Computed values

HSE06 gives C on B's site in BN (space group F-43m) (charge 0, spin 1/2, about C3v symmetry, nucleus: B with 4 N at 1.49 to 1.58 Å, 2.82 Å from the atom with the most spin, mean of 3 alike) (remark: this charge is never the stable one; in a test radical the isotropic part was over 25% off the all-electron value) a smallest-magnitude principal value of the ¹¹B hyperfine tensor of -4.14 MHz, a boron-11 HFC principal value (second largest in magnitude) of -6.89 MHz, a ¹¹B principal hyperfine component A_zz (largest in magnitude) of -8.52 MHz and a core polarisation term of the ¹¹B isotropic HFCC of 0.14 MHz.